First-principles data

crystal & system & functional & IP [eV] \\
\hline
PbAt2 & 2D sheet & DFT-LDA & 6.1 \\